monoclinic Cl2Ni5O12Te4 in C2/c, #15 was studied in r²SCAN+U+rVV10, where its modulus of rigidity equals 27 GPa and its Young's modulus E equals 69 GPa. Within HSE06, 4H-SZn is found to have a theoretical band gap E_g of 3.46 eV. Measurements on SZn (P63mc) find a band gap of 3.85 eV (4H). Within r²SCAN, tetragonal hafnium telluride (Hf3Te) in P4/nmm, #129 is found to have a theoretical density of 11.23 g/cc, a formation energy ΔE_cp relative to the most competing phases of 57 meV atom⁻¹, an E_coh of 5.72 eV/atom and an electronic DOS g(E_F) of 0.86 per eV per atom. Niobium at the silicon position in 4H-CSi was studied in the study of a defect (r²SCAN, against HSE06's band edges), where its E_form (mid-gap Fermi level, growth conditions favoring the defect) equals 3.49 eV and its mid-gap defect formation energy minimised over sites and allowed chemical potentials equals 3.49 eV. Within r²SCAN, TaV2 Laves phase(311) surface in Fd-3m, #227 is found to have a surface energy per unit area of 2.85 J/m2. The (100) facet of chromatite (CaCrO4) was studied in HSE06, as a correction to r²SCAN+rVV10, where its HSE06 ionization potential equals 8.59 eV and its depth of the HSE06 conduction band minimum below the vacuum level equals 4.91 eV. MgBe7Sn8As16 in I-4 was studied in r²SCANh, where its theoretical density equals 5.11 g/cc and its formation energy ΔE_cp relative to the most competing phases equals 14 meV atom⁻¹. The (100) facet of monoclinic barium copper bromide (BaCuBr3) in P21/c, #14 was studied in r²SCAN+rVV10, where its IE (semilocal DFT) equals 5.25 eV and its electron affinity E_ea calculated with a semilocal XC functional equals 2.40 eV. Within r²SCAN, MnFe7 in I4/mmm is found to have a net magnetization of 2.79 μ_B/atom. Within r²SCAN, Rb2CuF5 in Pnma is found to have a K_0 of 39 GPa. orthorhombic intermetallic BaPdBi(101) surface in Pnma, #62 was studied in PBEsol, where its work function equals 2.33 eV. Within derived from HSE06, and from the study of doping limits (r²SCAN+rVV10, against HSE06's band edges), monoclinic STeZn2 in Cm, #8 is found to have a width of the Fermi-level window between the doping limits of 2.55 eV. Within r²SCAN, a neutral Bi vacancy in AgBiCl4 in P2/c is found to have a vacancy-induced change in total magnetic moment of 1.06 μB. Within r²SCAN, monoclinic lanthanum scandium selenide (LaSc3Se6) in P21/m, #11 is found to have a net magnetization of 0.00 μ_B/atom. The (0001) surface of hexagonal MnPtGa in P63/mmc was studied in r²SCAN, where its surface energy per unit area equals 1.25 J/m2. Within r²SCAN+rVV10, rhombohedral rubidium copper selenide (Rb3CuSe2) in R-3c, #167 is found to have a net magnetization of 0.00 μ_B/atom.